Calculated properties

DFT (r2SCAN) run on silicon dangling bond with two O back-bonds and one Si back-bond near the SiO2/Si(110) interface, 1.4 Å into the amorphous SiO2 from interface 1, total charge 0, reaction: Si-H → bare Si + H in a nearby bond (remark: one path at one site in one model; the bonds that change differ from those named; the same calculation in HSE06 missed its lab check) finished: reaction energy = 2.53 eV